First-principles data

We ran rigid-ion Morse (force field) on Sn<sub>3</sub>ZrO<sub>8</sub> in Immm and found that its energy relative to the composition-weighted average of SnO<sub>2</sub> and ZrO<sub>2</sub> in their P42/mnm forms is 2.241 meV atom⁻¹.